NiPd2 [I4/mmm, tetragonal]
functional: r²SCAN
formation enthalpy: -0.02 eV atom⁻¹

TiRe3 [Immm, orthorhombic]
functional: r²SCAN
formation enthalpy: -0.28 eV atom⁻¹

barium bromate [Fdd2, orthorhombic]
functional: r²SCAN
formation enthalpy: -0.74 eV atom⁻¹
experimental value: Ba(BrO3)2 (phase not stated): formation enthalpy = -171.65 kcal/mol (298 K)

SrY2Rh9 [R-3m]
functional: r²SCAN
formation enthalpy: -0.47 eV atom⁻¹

BeGeAs2 [I-42d]
functional: r²SCAN
formation enthalpy: -0.24 eV atom⁻¹

Ni7Pd3 [C2/m]
functional: OFR2
formation enthalpy: 0.04 eV atom⁻¹

BaSbAs2 [C2/m, monoclinic]
functional: optB86b-vdW
formation enthalpy: -0.67 eV atom⁻¹

Sr3SnS4 [Pmmm, orthorhombic]
functional: r²SCAN
formation enthalpy: -1.93 eV atom⁻¹

Ba3P2S8 [P-3m1]
functional: r²SCAN
formation enthalpy: -1.49 eV atom⁻¹

Hg3Se2Cl2 [I2_13, cubic]
functional: r2SCAN+rVV10
formation enthalpy: -0.59 eV atom⁻¹

LiPbCl3 [Pnma]
functional: r²SCAN
formation enthalpy: -1.67 eV atom⁻¹

HfTa3Ga2 [Fmm2]
functional: r²SCAN
formation enthalpy: -0.36 eV atom⁻¹

2H-SiC [P63mc]
functional: r2SCAN+rVV10
formation enthalpy: -0.32 eV atom⁻¹
experimental value: SiC (β, cubic, F-43m): formation enthalpy = -65.3 kJ/mol (298 K)

NiMnSc2O6 [P2_1/c, monoclinic]
functional: r2SCAN+U
formation enthalpy: -2.78 eV atom⁻¹

layered LiCrO2 [R-3m]
functional: HSE06
formation enthalpy: -2.34 eV atom⁻¹

SrH(OH) [P21/m]
functional: r²SCAN
formation enthalpy: -1.46 eV atom⁻¹

Gd3Te4 [I4/mmm]
functional: r2SCAN+rVV10
formation enthalpy: -1.61 eV atom⁻¹

AgZnAl [P3m1, trigonal]
functional: r²SCAN
formation enthalpy: 0.00 eV atom⁻¹

Zr4BN3 [P6_3/mmc, hexagonal]
functional: r²SCAN
formation enthalpy: -1.48 eV atom⁻¹

TeSe2 [C2, monoclinic]
functional: r2SCAN+rVV10
formation enthalpy: -0.01 eV atom⁻¹

Fe15O16 [P1, triclinic]
functional: HSE06
formation enthalpy: -1.54 eV atom⁻¹

orthorhombic MnCoSi
functional: r²SCAN
formation enthalpy: -0.46 eV atom⁻¹

LiYS2 [R-3m, rhombohedral]
functional: r2SCAN+rVV10
formation enthalpy: -2.14 eV atom⁻¹

Zr5Ge2As2 [Cmce, orthorhombic]
functional: PBEsol
formation enthalpy: -1.08 eV atom⁻¹